Calculated properties

ordered Na₀.₅Li₀.₅Cl in P4/mmm; PBEsol (remark: doubtful: it includes the strain energy of another functional's geometry); energy of mixing from NaCl and LiCl in the Fm-3m structure: 38.78 meV/atom